DFT results

alpha-gallium oxide, Ga-site B, defect charge +4, B in a relaxed off-site position, scattering by free carriers excluded, 1e20 defects per cm³ by r2SCAN + T-matrix and Boltzmann transport (remark: this method missed its lab check on dopants that give free carriers; the defect's scattering is probably a little low; rough, as an atom is too loosely held to be harmonic) -> in-plane (⊥ c) lattice thermal conductivity at 300 K 8.83 W/(m·K), lattice contribution to the thermal conductivity in the c direction at 300 K 10.6 W/(m·K)